DFT results

When the aqueous cleavage of the Si-N bond of SiF3-NHSiH3 (a cluster model of silicon nitride) by NH2OH (by its O) (3 further explicit waters, etchant at 1 mol/L, associative path) is calculated with PBE0-D3(BJ)/SMD//B3LYP-D4 (remark: this method missed its lab check; in ωB97M-V/SMD it lies below a neighboring minimum, so is no barrier from that side), the Gibbs energy change from the isolated reactants to the fifth transition state (H transfer) at 25 °C is -15.9 kJ mol⁻¹. When Si–N bond cleavage in Si(NH2)3-NHSiH3 (silicon nitride cluster model) via acid hydrolysis with aqueous H3O⁺ (3 additional explicit water molecules, 1 M etchant, associative mechanism) is calculated with ωB97M-V/C-PCM//B3LYP-D4 (remark: this method missed its lab check; in ωB97M-V/SMD it lies below a neighboring minimum, so is no barrier from that side), the Gibbs energy change from the isolated reactants to the fifth transition state (H transfer) at 25 °C is -54.6 kJ mol⁻¹. When aqueous-phase Si–N bond breaking by HF in silicon nitride modeled by the Si(NH2)2F-NHSiH3 cluster (2 additional explicit water molecules, 1 M etchant, associative mechanism) is calculated with r2SCAN-D4/SMD//B3LYP-D4 (remark: this method missed its lab check; the vibrations don't confirm a saddle), the relative Gibbs energy of transition state 5 (Si–N scission, 25 °C, separated reactants = 0) is -41.9 kJ mol⁻¹. When Si–O bond cleavage in SiF3-OSiH3 (SiO2 cluster model) by HO2⁻ in aqueous solution with the anion's O–O bond left intact (3 additional explicit water molecules, 1 M etchant, associative mechanism) is calculated with DLPNO-CCSD(T)/CBS//B3LYP-D4 plus ωB97M-V/SMD solvation (remark: this method missed its lab check; in ωB97M-V/SMD it lies below a neighboring minimum, so is no barrier from that side), the relative Gibbs energy of transition state 5 (Si–O scission, 25 °C, separated reactants = 0) is -17.3 kJ mol⁻¹.